Simulation summary

HISS run on NbRh4Al5 (110) surface (#123), thickness t = 6.3 Å (remark: doubtful: it includes the strain energy of another functional's geometry) finished: specific surface energy = 2.2 J/m2
LDA run on ScMoO4F (#12), neutral fluorine interstitial (F_i), simulation box of 28 atoms finished: calculated largest Eg near the Fermi energy = 2.765 eV